DFT results

According to HSE06, C11b NbSi2 (I4/mmm) (+4.5% shear strain between [100] and [001]) has a density of electronic states g(E) within roughly 0.2 eV on either side of the Fermi level of 0.241 states/eV per atom and an average Fermi velocity of 8.640 10⁵ m/s. At the BEEF-vdW level, Mg3Y3Au2Cu (P-62m) (+2.4% biaxial strain in the (11-20) plane, other dimensions held) shows a density of electronic states g(E) within roughly 0.2 eV on either side of the Fermi level of 0.802 states/eV per atom. According to rev-vdW-DF2, Pb3Zn2S5 (R3m) has a calculated Eg of 1.02 eV. According to r²SCAN, FeCu4S5 (I-4) (remark: doubtful) has a mean distance d_avg of the 4 nearest atoms from the Fe site of 2.224 Å.